Computed values

Within DFT (r2SCAN), KMnAs (P4/nmm) is found to have a mean atomic volume of 25 A^3/atom. tetragonal CdMnGa4S8 (P-4) (double counting: following, kelvin: 600) was studied in PBEsol+DMFT at 600 K, paramagnetic, where its DMFT band gap in the paramagnetic phase equals 2.7 eV, its maximum single-axis long-lived local moment of the paramagnetic phase from DMFT equals 4.8 μ_B and its largest instantaneous local magnetic moment along one axis from DMFT equals 4.79 μ_B. Within DD-r2SCANH with spin-orbit coupling, orthorhombic V2MoO8 (Cmm2) is found to have a smallest vertical gap relative to the band gap E_g, both from DD-r2SCANH of 0.50 eV. Within PBEsol+DMFT at 600 K with a fixed double counting, paramagnetic, cubic V6NiGa (Pm-3) (double counting: fixed, kelvin: 600) is found to have a DMFT bandgap E_g in the PM phase of 0.0 eV, a DMFT mass enhancement of 1.4, a Sommerfeld constant per formula unit calculated within DMFT of 59.1 mJ/(mol K²), a maximum single-axis long-lived local moment of the paramagnetic phase from DMFT of 0.4 μ_B and a largest instantaneous local magnetic moment along one axis from DMFT of 1.91 μ_B.